Computed values

ordered Rb₁.₅K₀.₅Te (P4̄m2, tetragonal) by r2SCAN -> mean atomic volume 50.7 Å³ per atom